Calculated properties

With r2SCAN+rVV10, we obtain for the ilmenite polymorph of PbHfO$_{3}$ (R$\bar{3}$, cell relaxed at zero pressure) (remark: not checked against measurements; the ilmenite-type cell's phonons weren't tested) an average length of the bonds to lead of 2.291 Å, an effective coordination number (ECoN) of Pb of 3, an average length of the bonds to hafnium of 2.083 Å and an effective coordination number (ECoN) of Hf of 6.

Calculations on the 180-degree domain wall lying in the (100) plane of tetragonal PbTi$_{0.500}$Hf$_{0.500}$O$_{3}$ (one random 180-site configuration) with r2SCAN+rVV10 yield a mean Pb bond length inside a domain of 2.749 Å, a mean Ti bond length inside a domain of 1.996 Å, a mean Hf bond length inside a domain of 2.081 Å, an average length of the bonds formed by Pb at the domain boundary of 2.833 Å, an average length of the bonds formed by Ti at the domain boundary of 1.997 Å and an average length of the bonds formed by Hf at the domain boundary of 2.084 Å.